{"compound": "Cd(NO3)Br", "space_group": "P21", "method": "r²SCAN+rVV10", "computed smallest valence-to-conduction band separation at the same k-point [eV]": 3.37}